Within r2SCAN+D3(BJ)-ATM, P incorporated on the N sublattice (site 3 of 3) in C3 N3 Nb1 Ti5 (P3m1) (1 out of 12) is found to have a substitution energy of 3.61 eV.

Within BEEF-vdW, a neutral Sc-on-Zn antisite (site 2 of 3) in Sc6 Si1 Zn5 (Cmmm) (36-atom cell, μi = μi(pure element)) (remark: doubtful: it includes the strain energy of another functional's geometry) is found to have a formation energy of 1.62 eV.

Within GGA-PBEsol, a Ba2 In1 Zn1(110) slab (Fm3̄m) (11.6 Å thick film) is found to have a work function of 2.62 eV.

Ag substituting for Zn (site 2 of 3) in Sr2AuZn4Sn3 (C222) (1 in 12) was studied in r2SCAN+rVV10, where its substitution energy equals 0.05 eV.